[r²SCAN+rVV10] GeAsS [Pnna], at a temperature of 600 K: median vg of heat-carrying phonons along the direction of lowest κ = 1.3 km/s, median lifetime of heat-carrying phonons along the direction of lowest thermal conductivity = 31 ps
[DFT (r2SCAN)] Sr₃Cu₂Fe₂O₅S₂ [I4/mmm] (remark: without LO-TO splitting): maximum zone-center phonon frequency (no LO-TO splitting) = 732 1/cm
[r²SCAN+U] marinite Li₂Co(SO₄)₂, at a temperature of 300 K: force from third-order IFCs as % of that from second-order IFCs at classical thermal displacements = 13, four-phonon share of heat-carrying phonon scattering in per cent = 19, percentage contribution of tunneling to thermal conductivity = 12
[DFT (r2SCAN)] potassium yttrium polyphosphate (KYP₄O₁₂) [P2₁] (remark: signs depend on the cell's orientation): d34 = -3.4 pC/N, d36 = -2.0 pC/N
[DFT (r2SCAN)] chalcopyrite AgAlSe2 [I-42d]: maximum longitudinal piezoelectric coefficient e33* = 0.24 C/m2, maximum longitudinal piezoelectric strain coefficient = 5.6 pC/N, largest shear piezoelectric modulus d = 13.1 pC/N, magnitude of the hydrostatic piezoelectric coefficient dh = 0.0 pC/N, maximum longitudinal piezoelectric voltage coefficient = 72.0 mV m/N, largest electromechanical coupling k_t² = 0.9 %
[DFT (r2SCAN)] silver thioaluminate (AgAlS₂) [Pna2₁], at a temperature of 300 K: κL along a = 1.0 W m-1 K-1, LTC along the b-axis = 1.0 W m-1 K-1, c-axis phonon thermal conductivity kph = 1.0 W m-1 K-1
[r²SCAN+rVV10] bismuth selenide chloride (BiSeCl) [Pnma], at a temperature of 300 K: κL along a = 0.79 W m-1 K-1, LTC along the b-axis = 2.4 W m-1 K-1, c-axis phonon thermal conductivity kph = 0.62 W m-1 K-1
[DFT (r2SCAN)] Ca₂Mg₂GeSi [P4mm], at a temperature of 600 K: lattice component of thermal conductivity (κl) = 2.3 W m-1 K-1, lattice thermal conductivity κl in the absence of isotopic disorder = 2.3 W m-1 K-1, lattice thermal conductivity of a polycrystal with 100 nm grains = 1.9 W m-1 K-1, lattice thermal diffusivity = 1.3 mm²/s, volumetric heat capacity at constant volume = 1.73 MJ/(m³ K), anharmonic phonon linewidth as a percentage of phonon frequency (weighted by heat capacity) = 2.8
[r²SCAN + SOC] trigonal BaSi2 [P-3m1], electrons (remark: The undoped crystal's own electrons and holes change the coefficient by 10 μV/K or more up to 10²¹ per cm³ at 300 K, up to 10²¹ at 600 K and up to 10²¹ at 900 K, and the second set's often at heavier doping and lower temperature too. Those values hang on the overlap, and on giving electrons and holes the same relaxation time. r2SCAN can close a real gap. HSE06 gives these bands no gap): Seebeck coefficient α for a doping density of 1e+18/cm³ at 900 K = -7 uV/K, Seebeck coefficient α for a doping density of 1e+19/cm³ at 900 K = -7 uV/K, Seebeck coefficient α for a doping density of 1e+20/cm³ at 900 K = -7 uV/K, Seebeck coefficient α for a doping density of 1e+21/cm³ at 900 K = -12 uV/K
[DFT (r2SCAN)] Rb₃V₅O₁₄ [P31m] (remark: without LO-TO splitting): maximum zone-center phonon frequency (no LO-TO splitting) = 1016 1/cm
[DFT (r2SCAN)] Li₈GeO₆ [P6₃cm] (remark: signs depend on the cell's orientation): SHG tensor component d31 = 0.39 pm/V, SHG tensor component d33 = -0.17 pm/V
[DFT (r2SCAN)] sodium trithiophosphate (Na₃POS₃) [Cmc2₁] (remark: signs depend on the cell's orientation): SHG tensor component d31 = 2.64 pm/V, SHG tensor component d32 = 1.27 pm/V, SHG tensor component d33 = -0.73 pm/V